Computed values

At the rev-vdW-DF2 level, ordered W0.5Mo0.5SeTe (P-6m2) (+1.2% biaxial strain in the (0001) plane) shows a strain along the (0001) plane normal of -0.586 %.

At the PBE+D3(BJ) level, ordered W0.75Mo0.25S2 (P-6m2) (-4.5% biaxial strain in the (0001) plane) shows a strain along the (0001) plane normal of 1.578 %.

According to PBE, Mg3ZnSi2O8 (R-3m) (+2.4% biaxial strain in the (0001) plane) has a strain along the (0001) plane normal of -1.389 %.

At the PBEsol level, C3HfNTi3 (R3m) (-0.5% biaxial strain in the (0001) plane) shows a strain along the (0001) plane normal of 0.259 %.

According to PBE, GeNiPd (P3m1) (+1.6% biaxial strain in the (0001) plane) has a strain along the (0001) plane normal of -3.605 %.

At the PBE+D3(BJ) level, NbS8W3 (P-6m2) (+3% biaxial strain in the (0001) plane) shows a strain along the (0001) plane normal of -0.795 %.

At the LDA level, ordered Ge0.5Sn0.5TaC (P3m1) (+0.5% biaxial strain in the (0001) plane) shows a strain along the (0001) plane normal of -0.357 %.

According to PBE, ordered CrW0.5Mo0.5N2 (P3m1) (+1.6% biaxial strain in the (0001) plane) has a strain along the (0001) plane normal of -0.792 %.

At the PBE level, TiSn3S7Te (R3m) (+0.75% biaxial strain in the (0001) plane) shows a strain along the (0001) plane normal of -0.457 %.

At the PBEsol level, WC-type NTa (-1.2% biaxial strain in the (0001) plane) shows a strain along the (0001) plane normal of 0.461 %.

According to PBE+D3(BJ), ordered MoSe1.5Te0.5 (P3m1) (+1.2% biaxial strain in the (0001) plane) has a strain along the (0001) plane normal of -0.486 %.

At the PBEsol level, GeSi3 (P3m1) (-2.4% biaxial strain in the (0001) plane) shows a strain along the (0001) plane normal of 0.881 %.

At the rev-vdW-DF2 level, Ge2SbScTe5 (P3m1) (-0.5% biaxial strain in the (0001) plane) shows a strain along the (0001) plane normal of 0.369 %.

According to PBEsol, AuPd (R-3m) (-0.5% biaxial strain in the (0001) plane) has a strain along the (0001) plane normal of 0.501 %.

At the PBEsol level, YAlSe3 (R32) (-1% biaxial strain in the (0001) plane) shows a strain along the (0001) plane normal of 1.054 %.

At the rev-vdW-DF2 level, GeSb2Te4 (R3m) (+3% biaxial strain in the (0001) plane) shows a strain along the (0001) plane normal of -3.112 %.